Computed values

With r²SCAN, we obtain for the F-Sr pair (F(i)–Sr(Hf)) in monoclinic hafnium oxide (charge state -3) a Bader charge of one O atom 2.1 Å from the defect center of -1.28 e, a Bader charge of one O atom 2.2 Å from the defect center of -1.27 e, a Bader charge of one O atom 2.7 Å from the defect center of -1.35 e, a Bader charge of one O atom 2.8 Å from the defect center of -1.28 e, a Bader charge of one Hf atom 2.8 Å from the defect center of 2.64 e and a Bader charge of one O atom 2.9 Å from the defect center of -1.30 e. Calculations on the fragmentation of surface-bound CH3N(CH3)CHCH2 into N(CH3)2 and CH2CH adsorbates on NiSi(010) (Ni and Si in the terminating layer, unit cell edges b < a < c) with rev-vdW-DF2 yield a C-N separation at the saddle point for the dissociating bond of 2.29 angstrom, an imaginary frequency of the transition state (magnitude, rigid slab) of 246 cm-1, a transition-state net Bader charge of the adsorbate of -1.57 e and a ΔE_ZPE‡ for the forward reaction of -0.17 eV. With RPBE on r2SCAN+rVV10 geometries, we obtain for the Mo(110)/w-Al0.67Sc0.33N(0001)/Mo(110) capacitor in short circuit (8 cation planes thick, ordered alloy with zigzag chains of the rarer cation, bcc Mo strained to fit the film, abrupt single-domain model, with Sc in place of all the outermost cations at its top interface, polarized away from the top interface) (remark: the same calculation in HSE06 missed its lab check; carriers spilled into the film in r2SCAN+rVV10, so barriers and fields reflect a pinned band edge, not the interface) an electron barrier height for polarization directed away from the interface of -0.41 eV, an n-type SBH (polarization into the interface) of 1.45 eV, a p-type SBH (polarization away from the interface) of 3.54 eV and a Φp (P pointing toward the interface) of 1.68 eV. With GGA-PBEsol, we obtain for the band of the antisymmetric deformation of CH3 bonded to O (4 modes per cell) at the reacting site after the step N-H* + Si(nPr)(OMe)3 → N-Si(nPr)(OMe)2* + MeOH on β-Si3N4(0001) with 6.0 NH2/nm² and 6.0 NH/nm² (1.5 nm² per periodic cell) (remark: not checked against measurements; the product may have lower forms) an IR band intensity per simulation cell (electric field along the surface normal) of 3.4 km/mol. With ωB97M-V/SMD//B3LYP-D4 with no outer waters, we obtain for [Y(C4H3O6)(H2O)6](aq) (capped square antiprismatic, singlet, ligand bound by 1 alcohol O and 2 carboxyl O, protonated at alcohol O; ligand, in any protonation state: L-tartrate) a HOMO energy of -8.964 eV, an energy of the lowest unoccupied molecular orbital (which may be diffuse) of 0.498 eV, a ΔE_solv (continuum model) of -395.2 kJ/mol and a total dipole μ_tot of 33.26 D. With HSE06 on r2SCAN+rVV10 geometries, we obtain for cation–anion co-doped tetragonal Hf0.5Zr0.5O2 (P42/nmc) with La on 6.25% of cation sites and Cl on 3.12% of anion sites (fully relaxed, single Hf15Zr15La2O62Cl2 SQS) (remark: not checked against measurements; the tetragonal cell is distorted, and is tetragonal only on average) a calculated bandgap energy (counting any defect levels) of 5.35 eV. Calculations on the H-Hf pair (H(i)–Hf(Al)) in corundum (alumina) (charge -1, spin 1/2, about C1 symmetry, nucleus: Al with 6 O at 1.83 to 2.00 Å, 2.89 Å from the atom with the most spin) with DD-PBE0 on HSE06 geometries (remark: the isotropic part lacks core polarization) yield a ²⁷Al isotropic hyperfine coupling constant of 15.6 MHz and a ²⁷Al dipolar hyperfine coupling b (A∥ = a_iso + 2b) of 0.50 MHz. With HSE, we obtain for polar orthorhombic HfO2 (space group Pca2_1) with 6.25% of the cations replaced by Ba and 12.5% by Nb (σ = 0, Hf26Nb4Ba2O64 SQS (one configuration), monodomain, direction 1 = longest axis, direction 3 = +P defined from the fluorite structure) (remark: not checked against measurements) a stress-form piezoelectric constant (e33) of -1.92 C/m², a stress-form piezoelectric constant (e31) of -3.46 C/m², a stress-form piezoelectric constant (e32) of -2.47 C/m², a stress-form piezoelectric constant (e15) of -0.56 C/m² and a stress-form piezoelectric constant (e24) of 0.31 C/m². With r²SCAN, we obtain for substitutional Se on the Pt site at the (111) intrinsic stacking fault in Pt (platinum) [Fm-3m] (remark: not checked against measurements; a lower structure may be missing) an E_seg at the site nearest the fault plane, negative for binding of -0.272 eV. Calculations on reacted HfCp(NMe2)3 (split into C9H17FHfN2 (with F from the slab, with no bond to the surface) and C2H6N (on Si)) on Si(100)-(2×1):F with F–Si–Si–F dimers (surface coverage 0.85 nm⁻²) with r2SCAN on r2SCAN+rVV10 geometries (remark: other products may be lower) yield a change in vacuum level on adsorption (after minus before) of -1.32 eV. With r2SCAN+rVV10, we obtain for SiHMe3 adsorbed on bare GaN(10-10) (coverage 1.01 per nm², reacted: split into SiC2H7 (on N) and CH3 (on Ga), 1 Si-C bond opened) (remark: not checked against measurements; other products may be lower) a ΔE_ads, reactive, from the gas phase (exothermic < 0) of -2.74 eV. With r²SCAN, we obtain for a substrate-free layer, 2.94 nm thick, parallel to the (0001) plane of Ta2N (ditantalum nitride) [P-3m1] (atomic layers: 18, termination: Ta on N (both surfaces), as-cut outer layer spacing: 1.26 Å) a relaxed d_1,2 (top layer = 1) of 1.235 angstrom, a relaxed d_2,3 (top layer = 1) of 1.232 angstrom and a relaxed d_3,4 (top layer = 1) of 2.369 angstrom. Calculations on H interstitial in the interfacial region of HfO2 on In-terminated (001) InAs (6.2 Å into the InAs from interface 1, the upper cation-terminated (001) face of InAs against HfO2, bonded to 1 As at charge +1, bonded to 1 In at charge -1) with HSE (remark: one site in one model; one charge is only metastable; this method missed its lab check) yield a trap energy ET − EV for the +1/0 transition, with respect to the InAs valence band of 1.18 eV, a (+1/0) charge transition level below the CBM of InAs of -0.93 eV, a thermodynamic charge-state transition energy (+1/0) measured from the valence band top of amorphous HfO2 of 3.71 eV and an energy from the +1/0 transition level up to the amorphous HfO2 CBM of 1.84 eV. Calculations on the reaction Rh(MeCp)(chd)* → Rh(cyclo[CH2CHCHCHCHCH])(MeCp)* + H* on Rh(211) precovered with 1.7 (MeCp) per nm² (1.78 nm² cell, chd: 1,3-cyclohexadiene) with harmonic transition-state theory on RPBE//rev-vdW-DF2 (remark: the layer has a lower arrangement that the search missed; the barrier may be too high, as the path starts above the reactants' lowest state; the saddle has no imaginary mode on a rigid slab; DFT didn't follow the whole path; may be too fast, as any rise to the separated fragments isn't counted) yield a log10 of the reactive sticking coefficient at 300 °C, neglecting site blocking by the layer of -27.9. Calculations on V_O near the Si4O5N2/Si(001) interface (0.8 Å into the amorphous Si4O5N2 from interface 1, total charge 0, reaction: among the atoms of Si-Si + HF, a step that breaks F-H and forms Si-F and Si-H) with HISS (remark: one path at one site in one model; an end point may not be fully relaxed; may include a change elsewhere in the stack; not checked against measurements) yield an EIS relative to neutral site + HF(g) of 0.42 eV. Calculations on the band of the bend of OH bonded to Si (mixed with the Si-O stretch of OH bonded to Si; motion of the slab's own bonds; 2 modes per cell) at the reacting site before the step O-HfI3* + H → O-HfI2* + HI (earlier: HfI4 binds at O-H and loses I as HI) on α-cristobalite SiO2(101) slab bearing 4.9 single silanols (≡Si-OH) per square nanometer of surface (1.6 nm² per periodic cell) with GGA-PBEsol (remark: not checked against measurements; less sure, as it couples to atoms that were held) yield an IR band intensity per simulation cell (electric field along the surface normal) of 73 km/mol. With r2SCAN on HSE06 geometries, we obtain for Co on the In site (CoIn) in bixbyite indium oxide (charge -1, spin 3/2, on the In site with 6 O at a mean 2.19 Å, about C2 symmetry, nucleus: O with 3 In at 2.11 to 2.19 Å and 1 Co at 2.21 Å, 2.21 Å from the atom with the most spin, mean of 2 alike) a nuclear quadrupole coupling constant of ¹⁷O of -1.40 MHz and a net spin within the atom's Voronoi cell of 0.043 electrons. With PBEsol ΔSCF on r2SCAN+rVV10 geometries, we obtain for a C atom (in C8H21N2Sn; bonded to 3 H and C; one of 3 alike) of the adsorbed product of the step O-H* + Sn(tBu)(NMe2)3 → O-Sn(tBu)(NMe2)2* + HNMe2 on (0001)-oriented wurtzite-phase ZnO, surface-hydroxylated to 5.6 bridging OH groups/nm² (surface coverage 0.92 nm⁻²) (remark: not checked against measurements; the slab has an unscreened polarization field; the product may have lower forms) a core-level C 1s binding-energy shift (relative to C bonded to 3 H and C in gaseous Sn(tBu)(NMe2)3) of -1.94 eV. With LAK on r2SCAN geometries, we obtain for cubic SrTiO3 (Pm-3m) with Sb on 12.5% of the Ti sites (2.1×10²¹ cm⁻³) (periodic array of neutral dopants, at the undoped r2SCAN lattice, no spin-orbit coupling) (remark: not checked against measurements; forms that distort the whole host were lower) an electron Fermi energy (EF − Ec) from the unperturbed host band structure at the same carrier concentration of 0.214 eV and a rigid-band density of states at the Fermi level of the undoped host at the same electron concentration of 1.7e+22 per eV per cm³. Calculations on a Ga atom (neighbours O at 1.82, 1.84, 1.85 and 1.86 Å; nearest metal Ga at 2.97 Å; 6.5 Å from the defect) at an O vacancy holding one H (charge 0; as H on metal; the missing O was bonded to 2 In and 2 Ga; nearest metals Ga at 1.7 Å, Ga at 2.3 Å, In at 2.4 Å, In at 2.6 Å and Ga at 3.6 Å) in amorphous In-Ga-O with In:Ga = 1:2 with r²SCAN (remark: a learned potential made the glass; it may ionize in a larger cell; this form is never the stable one in HSE06) yield a s-orbital spin population in the atom's PAW sphere of 0.009 electrons, a p-electron spin moment of the atom within its PAW sphere of 0.006 electrons and a d-orbital spin population in the atom's PAW sphere of 0.002 electrons. Calculations on FE HfO2(111) (Pca2_1) between (111)-oriented gold plates with no voltage across them (6 cation monolayers, single-domain state, abrupt contacts to face-centred cubic Au strained onto the film, P defined relative to centrosymmetric cubic fluorite) with PBEsol on r2SCAN+rVV10 geometries (remark: not checked against measurements; the electrode is strained by up to 7.7%; an electrode reconstructed) yield an Ez in the film (+z along the out-of-plane polarization) of -3.5 MV/cm. With LDA, we obtain for wurtzite GaN with Ca on 8.33% of the cation sites and Nb on 4.17% of the cation sites (stress-free, one quasi-random Ga42Ca4Nb2N48 cell, single domain) (remark: not checked against measurements) an elastic constant C11 of 309 GPa, an elastic constant C12 of 133 GPa, an elastic constant C13 of 113 GPa, an elastic constant C33 of 314 GPa and an elastic constant C44 of 80 GPa. With HSE06 on r2SCAN geometries, we obtain for a Zn atom (bonded to 4 O; 2.37 Å from the defect) at interstitial H (charge -1; as a hydroxyl; nearest metals Zn at 2.4 Å, Zn at 2.4 Å, Zn at 2.7 Å, Zn at 2.7 Å and Zn at 3.0 Å) in amorphous In-Zn-O with In:Zn = 1:5 (remark: such values missed their lab check; a learned potential made the glass; it may ionize in a larger cell; metals trap two of the electrons, and in HSE06 such forms are almost never as stable as charge +1; includes a lasting rearrangement of the glass) a ⁶⁷Zn quadrupolar coupling constant C_Q of -12.3 MHz. Calculations on the reaction HCOOH* → CHOH* + O* on Mo(110) precovered with 7.1 CO per nm² (1.12 nm² cell) with r2SCAN+rVV10//rev-vdW-DF2 (remark: not checked against measurements) yield a surface reaction energy ΔE, each adsorbate in its own cell of -1.20 eV. With HSE06 (partly with r2SCAN force constants) + T-matrix and Boltzmann transport, we obtain for a substitutional Sr dopant (SrGe) in Ge (germanium) (charge state -2, Sr relaxed off-center, resembling an interstitial–vacancy pair, free-carrier scattering neglected) (remark: the same calculation in r2SCAN missed its lab check on dopants that give free carriers; from a small supercell, whose images affect the defect strongly; rough, as an atom is too loosely held to be harmonic) a defect density required to reduce the lattice thermal conductivity by 10% at room temperature of 1.9e+18 cm⁻³ and a defect density required to reduce the lattice thermal conductivity by 50% at room temperature of 3.1e+19 cm⁻³. Calculations on an O atom (neighbours Ga at 1.83 Å (which has 4 O), Ga at 1.87 Å (4 O), Ga at 1.87 Å (4 O)) in amorphous In-Ga-O with In:Ga = 1:5 (pristine structure from quench run 8, 1 eV line broadening, absolute energy scale set by the measured peak of ZnO) with LAK with a full core hole on r2SCAN geometries (remark: such values missed their lab check; a learned potential made the glass) yield a photon energy at which the O K-edge absorption cross section first reaches 0.25 Mb of 532.90 eV, a center of gravity of the O K-edge absorption from 528 to 548 eV of 538.94 eV and an energy position E_max of the only O K-edge XAS maximum of 536.2 eV. With r2SCAN on HSE06 geometries, we obtain for O on N's site next to Ti on Al's site in wurtzite AlN [P63mc] (charge 0, spin 1, about Cs symmetry, nucleus: N with 3 Al at 1.85 to 1.86 Å and 1 Ti at 2.14 Å, 2.14 Å from the atom with the most spin) (remark: in a test radical the isotropic part was over 25% off the all-electron value) a ¹⁴N Fermi contact hyperfine constant of -1.55 MHz and an axial part b of the ¹⁴N hyperfine interaction (A∥ = a_iso + 2b) of 0.38 MHz. With RPBE ΔSCF on r2SCAN+rVV10 geometries, we obtain for an O atom (in CO; bonded to C) of reacted Mo(CO)6 (split into C5MoO5 (on O) and CO (on W)) on (110) surface of tungsten with a 2×1 superstructure of oxygen in threefold hollows at half-monolayer coverage (surface coverage 0.88 nm⁻²) (remark: not checked against measurements; other products may be lower) an O 1s XPS chemical shift (work function of the adsorbate-free surface added) from O bound to C in gas-phase molybdenum hexacarbonyl of -3.57 eV. Calculations on a free-standing 2.96 nm thick (101) film of Al3Hf [I4/mmm] (D022 structure, 33 atomic layers, both faces Al-terminated and cut 0.90 Å above the next Al layer, 300 K, current along [1-1-1]) with PBEsol + non-self-consistent spin-orbit coupling on rescaled r2SCAN geometries (remark: not checked against measurements; partly reconstructed from the ideal cut) yield a ballistic Landauer conductance per unit width at μ − EF = -0.2 eV of 17.4 G₀/nm, a ballistic Landauer conductance per unit width at μ − EF = -0.1 eV of 16.1 G₀/nm, a ballistic Landauer conductance per unit width at μ − EF = +0.1 eV of 13.6 G₀/nm and a ballistic Landauer conductance per unit width at μ − EF = +0.2 eV of 12.0 G₀/nm. With RPBE, we obtain for a single Cu adatom on Ag(111) under 1.5% of biaxial tension (remark: the same calculation in r2SCAN+rVV10 missed its lab check on metal adatoms) an adsorption energy referenced to the isolated gas-phase atom (negative if bound) of -1.968 eV. With CCSD(T)//ωB97X-D3(BJ), we obtain for the gas-phase reaction of WOCl4 with CH3CH(CH3)OH giving WO(CH3CH(CH3)O)Cl3 and HCl (remark: the same calculation in ωB97M-V missed its lab check on transition metals' reaction enthalpies) an enthalpy of reaction at 298 K of -46.5 kJ/mol. With r2SCAN+rVV10, we obtain for bare Pd(111) following bromine adsorption, 11.4 × 10¹⁴ cm⁻² Br added (0.79 nm² slab cell) (remark: a rebuilt layer, which a real surface needn't reach; from a provisional projection; its electronic state is in doubt; r2SCAN+rVV10's magnetism here may be an artefact) a mean ICOHP of the intact Pd–Pd back bonds before modification, for surface Pd bonded to 2 Br of the added atoms of -0.90 eV and a ⟨ICOHP⟩ of intact Pd–Pd backbonds, after modification, surface Pd with 2 added Br of -0.84 eV.